Compound	Theory	Remark	Reaction enthalpy at 298 K [eV]
reaction 3 MoO2Br2(g) → Mo(s) + 2 MoOBr3(g) + 2 O2(g)	ωB97M(2) with measured sublimation enthalpies	the same calculation in ωB97M-V missed its lab check	9.68
reaction Rh(C2H4)2Cp(g) + 5 (CH3)2NNH2(g) → Rh(s) + 5 CH3NCH2(g) + 2 C2H4(g) + 5 HCN(g) + 15/2 H2(g)	ωB97M-V with measured sublimation enthalpies	this method missed its lab check	6.07